First-principles data

ordered AlP₀.₈Sb₀.₂ (I4̄)
functional: DFT-PBEsol
bulk modulus K: 79 GPa

ordered Zn₀.₇₅Hg₀.₂₅Se (Cm)
functional: Stillinger-Weber (force field)
bulk modulus K: 67 GPa